1. a-InGaZnO₄ at a low density of 5.24 g/cm³, O atom (of a hydroxyl; neighbours In at 2.12 Å (which has 5 O), In at 2.19 Å (6 O); H at 0.969 Å; 0.97 Å from the defect) at an O vacancy holding two H (charge +2; as one H on metal and a hydroxyl; the missing O was bonded to 2 In and 1 Ga; nearest metals Ga at 1.8 Å, In at 2.3 Å, In at 2.4 Å, Ga at 3.2 Å and In at 3.4 Å): HSE06 on r²SCAN geometries (remark: such values missed their lab check; a learned potential made the glass; the sign means little, as η is near 1) ¹⁷O QCC (C_Q) 7.11 MHz, electric field gradient asymmetry parameter 0.85